| Crystal | Symmetry | Method | Formation energy [eV/atom] | observed |
|---|---|---|---|---|
| AgBi₂CuCl₈ | P2/c, no. 13 | r²SCAN | -0.9 | - |
| CoPdSn2Te2 | P21/c | r²SCAN | -0.3 | - |
| Pt₃₅SnS₃₆ | Pmm2, no. 25 | HSEsol | -0.6 | - |
| Zr₄NbN₅ | I4/mmm, no. 139 | r²SCAN | -1.8 | - |
| Pd₂Cu₂Zn | R3m, no. 160 | HSE06+D3 | -0.4 | - |
| Li₂Al₂GeTe₆ | I4̄2d, no. 122 | r2SCAN+rVV10 | -0.2 | - |
| Ca₄Ni₃O₁₀ | C2/m, no. 12 | r²SCAN | -1.9 | - |
| Ag₂HgGeTe₂Se₂ | C2, no. 5 | r2SCAN+rVV10 | -0.2 | - |
| Ca3Cd2As4 | C2/m | r2SCAN+rVV10 | -0.9 | - |
| MgHfGe₃O₉ | R3̄, no. 148 | r²SCAN | -2.4 | - |
| Zn₃Be₄O₇ | P6₃, no. 173 | r²SCAN | -2.3 | - |
| Zr₃Ga₂Ge₃Te | Pmmn, no. 59 | r²SCAN | -0.7 | - |
| In₄TiRu(BO₃)₆ | P1̄, no. 2 | r²SCAN | -2.3 | - |
| Gd2Y3Sc27O48 | R-3 | r²SCAN | -3.8 | - |
| AlGeS3 | R-3 | r2SCAN+rVV10 | -0.8 | - |
| LaReO4(CO3) | P21/c | r2SCAN+rVV10 | -2.3 | - |
| RbLi11TaSb3S16 | P21 | r2SCAN+rVV10 | -1.1 | - |
| aeschynite-type YCrWO₆ | - | r²SCAN | -2.9 | - |
| ZnAl2GeSb4 | I-42m | r2SCAN+rVV10 | -0.1 | - |
| NbGaGe | Cmcm, no. 63 | BEEF-vdW | -0.3 | - |
| RbBaCuSnSe₄ | I4̄, no. 82 | HSE | -1.1 | - |
| niobium monocarbide (NbC) | P6̄m2, no. 187 | r²SCAN | -0.2 | NbC (Fm-3m): formation enthalpy = -140.7 kJ/mol, or -0.7291 eV/atom (298 K) |
| RbKCuVTe₄ | P2/c, no. 13 | r2SCAN+rVV10 | -0.7 | - |
| Cs2Ir9Al7Sb2 | P4/nmm | r2SCAN+rVV10 | -0.8 | - |
| Ti29N35 | P-1 | OFR2 | -1.8 | - |
| apatite-type Dy₅Si₃O₁₂N | - | GGA-PBEsol | -3.2 | - |
| Zr₂MoCN | P4/nmm, no. 129 | r²SCAN | -1.2 | - |
| LaNdCu₂O₂Se₂ | Pmma, no. 51 | HSE | -2.2 | - |
| BaAu₂O₄ | I4₁/a, no. 88 | r²SCAN | -1.2 | - |
| PbHfO3 | Pbam | r2SCAN+rVV10 | -2.8 | - |
| KAg₃Ge₄Si₃S₁₂ | P4̄3n, no. 218 | r2SCAN+rVV10 | -0.6 | - |
| CsBeSiH5 | Pnnm | r²SCAN | -0.2 | - |